crystal, space group, case, method, remark, result
cubic InNi2Sc, "Fm-3m, cubic", "Nb_{Sc}, 25% Nb", TM, -, electronic density of states near the Fermi level (within about 0.4 eV) 0.695 states/eV per atom
orthorhombic C3Ti5V, "Cmmm, orthorhombic", -, rev-vdW-DF2, -, electronic density of states near the Fermi level (within about 0.4 eV) 0.669 states/eV per atom
MgHfNi4, F-43m, "neutral Ni vacancy, 24-atom cell", HSEsol, -, electronic density of states near the Fermi level (within about 0.4 eV) 0.453 states/eV per atom
Y4Pd12PS15, R32, -, OFR2, -, electronic density of states near the Fermi level (within about 0.4 eV) 0.270 states/eV per atom
orthorhombic CaGa6Ni2Pd2, "Amm2, orthorhombic", -, HISS, -, electronic density of states near the Fermi level (within about 0.4 eV) 0.279 states/eV per atom; CaPd4Ga6–CaNi4Ga6 mixing energy (P-6m2 endmembers as reference) -8.746 meV per atom
CaSn2Sb, P4/mmm, -, BLYP, -, electronic density of states near the Fermi level (within about 0.4 eV) 0.503 states/eV per atom
TaNbMo2C2, P3m1, -, GGA-PBEsol, -, electronic density of states near the Fermi level (within about 0.4 eV) 0.377 states/eV per atom
tetragonal AgGe2Y2, "P4/mbm, tetragonal", "Ag_{Y}[0], 30-atom cell", HISS, -, electronic density of states near the Fermi level (within about 0.4 eV) 0.326 states/eV per atom
rhombohedral Au2GaPdSc4, "R-3m, rhombohedral", "In_{Ga}, 1 in 4", HSE, -, electronic density of states near the Fermi level (within about 0.4 eV) 0.490 states/eV per atom
hexagonal Al3GaPd2Sc3, "P-6, hexagonal", -, MS-PBEl, -, electronic density of states near the Fermi level (within about 0.4 eV) 0.564 states/eV per atom
orthorhombic Ag2BaSb2, "Cmme, orthorhombic", "La_{Ba}, 1 in 6", HSE, -, electronic density of states near the Fermi level (within about 0.4 eV) 0.209 states/eV per atom
cubic Ba2O6RhZr, "Fm-3m, cubic", "Sc_{Zr}, 1 in 4", GGA-PBEsol, -, electronic density of states near the Fermi level (within about 0.4 eV) 0.422 states/eV per atom; spin polarization near the Fermi level -34.93 %; net spin magnetic moment per cell 4.843 μ_B; highest spin magnetic moment among all atomic sites 0.556 μ_B
tetragonal AuSb2Sn, "I-42d, tetragonal", "Si_{Sn}, 1 in 8", r²SCAN+SOC, -, electronic density of states near the Fermi level (within about 0.4 eV) 0.426 states/eV per atom
hexagonal Hf2S (dihafnium sulfide), "P63/mmc, hexagonal", "F_{S}, 1 in 8", r²SCAN+SOC, -, electronic density of states near the Fermi level (within about 0.4 eV) 0.525 states/eV per atom
hexagonal GeNi6Pt, "P-6m2, hexagonal", -, r²SCAN, -, electronic density of states near the Fermi level (within about 0.4 eV) 1.063 states/eV per atom; spin polarization near the Fermi level -56.59 %; highest spin magnetic moment among all atomic sites 0.602 μ_B
cubic InPd3, "Pm-3m, cubic", "Cr_{In}, 1 in 8", HSE, -, electronic density of states near the Fermi level (within about 0.4 eV) 0.538 states/eV per atom; spin polarization near the Fermi level 8.82 %; highest spin magnetic moment among all atomic sites 3.774 μ_B
tetragonal Ag2Si2Y, "I4/mmm, tetragonal", "Ti_{Y}, 1 in 5", r²SCAN, -, electronic density of states near the Fermi level (within about 0.4 eV) 0.263 states/eV per atom; spin polarization near the Fermi level 15.29 %; highest spin magnetic moment among all atomic sites 1.149 μ_B
cubic V4WZr, "F-43m, cubic", -, mBEEF, -, electronic density of states near the Fermi level (within about 0.4 eV) 1.256 states/eV per atom
beta-Nb2C, P-31m, "Sr substituting for Nb, 1 in 18", r²SCAN, -, electronic density of states near the Fermi level (within about 0.4 eV) 0.544 states/eV per atom
AgAl, P3m1, "Zn substituting for Al (site 1 of 3), 8.33% Zn", mBEEF, -, electronic density of states near the Fermi level (within about 0.4 eV) 0.296 states/eV per atom
C15b Cu4MgSn, -, -, LDA, -, electronic density of states near the Fermi level (within about 0.4 eV) 0.210 states/eV per atom
tetragonal CaGe2PdPt, "I-4m2, tetragonal", "V_{Ge}[0], 25-atom cell", HISS, -, electronic density of states near the Fermi level (within about 0.4 eV) 0.318 states/eV per atom
tetragonal Au12CrIn3, "P4/mmm, tetragonal", "V_{Au}[0] (site 4 of 5), 32-atom cell", r²SCAN, -, electronic density of states near the Fermi level (within about 0.4 eV) 0.351 states/eV per atom; spin polarization near the Fermi level 2.26 %; net spin magnetic moment per cell 8.999 μ_B; highest spin magnetic moment among all atomic sites 4.032 μ_B
Ba2Cu3O4Br2, Fmmm, "Ga substituting for Cu (site 1 of 2), 1 in 9", vdW-DF-C09, -, electronic density of states near the Fermi level (within about 0.4 eV) 0.246 states/eV per atom; net spin magnetic moment per cell 0.000 μ_B; highest spin magnetic moment among all atomic sites 0.001 μ_B
trigonal Al2C2Ti3V, "P-3m1, trigonal", "Ta_{Ti} (site 3 of 3), 5.56% Ta", r²SCAN+SOC, -, electronic density of states near the Fermi level (within about 0.4 eV) 0.426 states/eV per atom
trigonal AgGdMg, "P31m, trigonal", "Hf_{Gd}, 1 in 9", HISS, not the ground state, electronic density of states near the Fermi level (within about 0.4 eV) 0.584 states/eV per atom; spin polarization near the Fermi level 1.13 %; net spin magnetic moment per cell 63.78 μ_B; highest spin magnetic moment among all atomic sites 7.371 μ_B
tetragonal Ag2InZr, "P4mm, tetragonal", "Zr_{Ag}[0] (12-fold site), 32-atom cell", HSE, -, electronic density of states near the Fermi level (within about 0.4 eV) 0.502 states/eV per atom
MnFeCo2Ni4, P4mm, "Ag substituting for Ni (next to 4 Co, 4 Fe and 4 Ni), 1 in 16", r²SCAN, -, electronic density of states near the Fermi level (within about 0.4 eV) 0.699 states/eV per atom; spin polarization near the Fermi level -53.92 %; net spin magnetic moment per cell 49.88 μ_B; highest spin magnetic moment among all atomic sites 3.576 μ_B
cubic FeSi (iron monosilicide), "Pm-3m, cubic", -, HSE, -, electronic density of states near the Fermi level (within about 0.4 eV) 0.098 states/eV per atom
Cd7ZnO8, P4/mmm, "In substituting for Cd (site 3 of 4), 1 in 14", GGA-PBEsol, -, electronic density of states near the Fermi level (within about 0.4 eV) 0.039 states/eV per atom
Hf5TaRu6, Immm, "neutral Hf vacancy (site 3 of 3), 24-atom cell", HSE, -, electronic density of states near the Fermi level (within about 0.4 eV) 0.176 states/eV per atom
tetragonal Au6Si, "P4/mmm, tetragonal", "Pt_{Au} (site 2 of 3), 1 in 24", LDA, -, electronic density of states near the Fermi level (within about 0.4 eV) 0.345 states/eV per atom